Simulation summary

PET-OMat-S (machine-learned potential) gives CuAgO (Cmcm, #63) (remark: doubtful: the cell and its end members may not have kept one structure) a mixing energy relative to Cu2O and Ag2O in the Cmcm structure of -72.86 meV atom⁻¹.